DFT-HSE06 run on NiPd2Si4 (space group C2/m) (remark: without LO-TO splitting) finished: highest phonon wavenumber at q = 0 (without LO–TO splitting) = 366 1/cm
PET-OMat-S (machine-learned potential) run on Rh7Cd (space group Fm-3m) (remark: without LO-TO splitting) finished: highest phonon wavenumber at q = 0 (without LO–TO splitting) = 246 1/cm
DFT-PBEsol run on ZnSnO3 (space group P4/mbm) (remark: without LO-TO splitting) finished: highest phonon wavenumber at q = 0 (without LO–TO splitting) = 901 1/cm
DFT-PBEsol run on Br2Cl4CsPtRb (space group I-4m2) (remark: without LO-TO splitting) finished: highest phonon wavenumber at q = 0 (without LO–TO splitting) = 326 1/cm
DFT (LDA) run on Ac2LiOsSe6 (space group Fm-3m) (remark: without LO-TO splitting) finished: highest phonon wavenumber at q = 0 (without LO–TO splitting) = 388 1/cm
DFT-PBEsol run on TaTi3SiC2 (space group Cmcm) (remark: without LO-TO splitting) finished: highest phonon wavenumber at q = 0 (without LO–TO splitting) = 677 1/cm
PET-OMat-S (machine-learned potential) run on scheelite LuNbO4 (space group I41/a) (remark: without LO-TO splitting) finished: highest phonon wavenumber at q = 0 (without LO–TO splitting) = 768 1/cm
PET-OMAD-S (machine-learned potential) run on Ge2Mo3Si4 (space group C2) (remark: without LO-TO splitting) finished: highest phonon wavenumber at q = 0 (without LO–TO splitting) = 391 1/cm
WC run on AgPdY2 (space group Fm-3m) (remark: without LO-TO splitting) finished: highest phonon wavenumber at q = 0 (without LO–TO splitting) = 166 1/cm
BEEF-vdW run on Al2CoCu (space group P4/mmm) (remark: without LO-TO splitting) finished: highest phonon wavenumber at q = 0 (without LO–TO splitting) = 359 1/cm
PET-OMat-S (machine-learned potential) run on Mn3Co4Si (space group I4/mmm) (remark: without LO-TO splitting) finished: highest phonon wavenumber at q = 0 (without LO–TO splitting) = 338 1/cm
PET-OMat-S (machine-learned potential) run on Al4MgSr (space group P6/mmm) (remark: without LO-TO splitting) finished: highest phonon wavenumber at q = 0 (without LO–TO splitting) = 306 1/cm
SOGGA run on GeMnTaV (space group F-43m) (remark: without LO-TO splitting) finished: highest phonon wavenumber at q = 0 (without LO–TO splitting) = 246 1/cm
DFT-PBEsol run on In2Mg3Pt2 (space group R-3m) (remark: without LO-TO splitting) finished: highest phonon wavenumber at q = 0 (without LO–TO splitting) = 303 1/cm
DFT-PBEsol run on Al8As3PSb4 (space group C2) (remark: without LO-TO splitting) finished: highest phonon wavenumber at q = 0 (without LO–TO splitting) = 391 1/cm
SevenNet-0+D3(BJ) (machine-learned potential) run on C28H26Pb2 (space group P-1) (remark: without LO-TO splitting) finished: highest phonon wavenumber at q = 0 (without LO–TO splitting) = 3267 1/cm